Calculated properties

Ba2SrAs2 (P21/c) was studied in r2SCANh, where its computed Eg^dir equals 1.58 eV, its mass per unit volume equals 4.10 g/cm^3 and its ΔE vs. competing phases equals 46 meV per atom.

Nd3CuO6 (P2/m) was studied in HSE06 (remark: 4f levels left out), where its computed Eg^dir equals 2.54 eV.